Fe on La's site in hexagonal La2O3 in P-3m1 (charge +3, spin 2, about C1 symmetry, nucleus: La with 7 O at 2.32 to 2.79 Å, 3.44 Å from the atom with the most spin) was studied in PBEsol on HSE06 geometries (remark: this charge is never the stable one; a lower, rearranged state exists; not a gapped ground state in this method), where its net unpaired spin inside the atomic Voronoi polyhedron equals 0.009 electrons.
The scandium–hydrogen complex (Sc_Hf–H_i) in monoclinic hafnia in P21/c (charge -1, spin 1/2, about C1 symmetry, nucleus: Hf with 7 O at 2.09 to 2.24 Å and 1 H at 2.35 Å, with the most spin) was studied in r²SCAN on HSE06 geometries (remark: this charge is never the stable one), where its net unpaired spin inside the atomic Voronoi polyhedron equals 0.176 electrons.
Within DD-PBE0 on HSE06 geometries, the silicon–silicon complex (SiGa–SiGa) in zinc-blende gallium phosphide in F-43m (charge +1, spin 1/2, about C2v symmetry, nucleus: Ga with 4 P at 2.34 to 2.37 Å, 3.86 Å from the atom with the most spin, mean of 2 alike) is found to have a net unpaired spin inside the atomic Voronoi polyhedron of 0.043 electrons.
The lanthanum–titanium complex (LaHf–TiHf) in HZO in Pc (polar orthorhombic phase, Hf and Zr in alternate (001) planes, charge 0, spin 1/2, about C1 symmetry, nucleus: La with 8 O at 2.21 to 3.00 Å, part of the defect, 4.7 Å from the atom with the most spin) was studied in HSE (remark: a lower, rearranged state exists), where its net unpaired spin inside the atomic Voronoi polyhedron equals 0.006 electrons, its N_s↑ − N_s↓ in the atom's PAW sphere equals 0.001 electrons, its site-projected net spin of p character (PAW sphere) equals 0.004 electrons and its atomic f spin population ρ_f (PAW sphere) equals 0.001 electrons.
Within r²SCAN on HSE06 geometries, the carbon–oxygen complex (CN–ON) in sinoite (disilicon dinitride oxide) (charge +1, spin 1/2, about C1 symmetry, nucleus: Si with 2 O at 1.59 to 1.78 Å, 1 N at 1.69 Å and 1 C at 1.79 Å, 1.79 Å from the atom with the most spin) is found to have a net unpaired spin inside the atomic Voronoi polyhedron of 0.014 electrons.
Mg on Al's site next to Y on Al's site in wurtzite AlN in P63mc (charge 0, spin 1/2, about Cs symmetry, nucleus: Al with 4 N at 1.87 to 1.90 Å, 4.52 Å from the atom with the most spin, mean of 2 alike) was studied in HSE, where its net unpaired spin inside the atomic Voronoi polyhedron equals 0.004 electrons, its site-projected net spin of p character (PAW sphere) equals 0.003 electrons and its atomic d spin population ρ_d (PAW sphere) equals 0.001 electrons.
Within r²SCAN on HSE06 geometries, Li on Ga's site next to Mn on Ga's site in wurtzite GaN in P63mc (charge -2, spin 2, about Cs symmetry, nucleus: Mn with 4 N at 1.85 to 2.04 Å, part of the defect and with the most spin) is found to have a net unpaired spin inside the atomic Voronoi polyhedron of 3.750 electrons.
Within r²SCAN on HSE06 geometries, the chlorine–germanium complex (ClO–GeAl) in alpha-aluminum oxide in R-3c (charge +1, spin 1/2, about C1 symmetry, nucleus: O with 3 Al at 1.86 to 1.98 Å and 1 Ge at 1.95 Å, 1.95 Å from the atom with the most spin) (remark: this charge is never the stable one) is found to have a net unpaired spin inside the atomic Voronoi polyhedron of 0.116 electrons.